Simulation summary

Within PBEsol on HSE06 geometries, Co on Ti's site in rutile TiO2 (P42/mnm) (charge -1, spin 2, about D2h symmetry, nucleus: Ti with 6 O at 1.90 to 1.99 Å, 2.93 Å from the atom with the most spin, mean of 2 alike) (remark: not checked against measurements; the ground state is unsure; the sign means little, as η is near 1) is found to have a quadrupole coupling eQVzz/h of ⁴⁷Ti of 16.5 MHz.